Calculated properties

DFT-r2SCAN predicts that Co3In7 [Im-3m] has a heat of formation of 0.04 eV per atom.
r2SCAN+U predicts that SrBiCoSbO6 [Pc] has a mass per unit volume of 7.34 g/cc and an energy above the convex hull of competing phases of 17 meV atom⁻¹.